crystal & space group & theory & computed smallest direct gap including spin–orbit coupling (SOC) [eV] \\
\hline
K2Tl2P2S6 & C2/m & r²SCAN+rVV10 & 2.51 \\
KHfPS5 & C2/m & r²SCAN+rVV10 & 2.44 \\
TlMgInCl6 & P-31c & r²SCAN+rVV10 & 3.74 \\
LiTaAs2O6 & C2 & r2SCAN & 4.17 \\
Bi2InO4Cl & P4/mmm & r2SCAN & 2.27 \\
KPbLaBr6 & P-31c & r²SCAN+rVV10 & 3.75 \\
Pb4Ti2Ta2O13 & Imm2 & r2SCAN & 2.28 \\
Tl6IBr5 & C2/m & r²SCAN+rVV10 & 2.00 \\
LiBaSbSe3 & Pbam & r²SCAN+rVV10 & 1.65 \\
Cs2ThIBr5 & I4mm & r²SCAN+rVV10 & 3.73 \\
Cs2RbHgF5 & Immm & r2SCAN & 3.32 \\
Sb3PoBr7 & Cm & r²SCAN+rVV10 & 1.37 \\
HgAuO2 & P-1 & r2SCAN & 0.94 \\
CsCuTeBr6 & C2 & r²SCAN+rVV10 & 1.09 \\
NaCaPaO4 & Imma & r2SCAN & 3.54 \\
Li4PtGeO6 & C2 & r2SCAN & 3.05 \\
AcInTe2 & R-3m & r²SCAN+rVV10 & 1.40 \\
RbTlCaCl6 & P312 & r²SCAN+rVV10 & 2.96 \\
BiCuMo2O8 & P1 & r2SCAN & 0.94 \\
ZrIrCuSn & F-43m & r2SCAN & 1.01 \\
C14H13AuCl2N4O2 & P-1 & r²SCAN+rVV10 & 1.96 \\
Cs2KNaTe2 & Ibam & r²SCAN+rVV10 & 2.44 \\
KPbYBr6 & P-31c & r²SCAN+rVV10 & 3.67 \\
LiLaHf2N4 & Cmcm & r2SCAN & 0.70 \\
SbSCl & Pnma & r²SCAN+rVV10 & 1.95 \\
Ba3Bi4O & P21/c & r²SCAN+rVV10 & 0.09 \\
Tl2Y4Cu4S9 & C2/m & r2SCAN & 1.31 \\
Cs4AgAuO & P21/m & r2SCAN & 1.61 \\
Li4Sn3O8 & R-3m & r2SCAN & 3.38 \\
C6H10HgO2 & P21/c & r²SCAN+rVV10 & 3.22 \\
CuNiSbSe3 & P2_12_12_1 & r2SCAN & 0.34 \\
Sr5Pb3ZnO12 & P-62m & r2SCAN & 1.88 \\